First-principles data

At the r2SCAN meta-GGA level, Pd4Zn3 intermetallic (#148) shows a ΔEf of -0.53 eV atom⁻¹.